bare W(110) vs. amorphous Si3N4 (4.3 nm⁻² NH2, 4.3 nm⁻² NH), initial uptake of bis(ethylbenzene)molybdenum after the inhibitor acetylacetone (enol) (100 Pa; a full layer wherever it stays), precursor pressure of 10 Pa | transition-state theory on rev-vdW-DF2//r²SCAN+rVV10 (no better than guessing on published processes) (remark: this method missed its lab check on sticking probabilities; first steps on ideal surfaces, not a film's selectivity; one patch of a glass that a learned potential made; the slab has a lower form; this approach missed its lab check on selectivity; uptake on Si3N4 is rough; uptake on W(110) may be too high) | log10 of the uptake rate ratio of W(110) to Si3N4 at 150 °C 1.0 | log10 of the uptake rate ratio of W(110) to Si3N4 at 250 °C 0.8 | log10 of the uptake rate ratio of W(110) to Si3N4 at 350 °C 0.7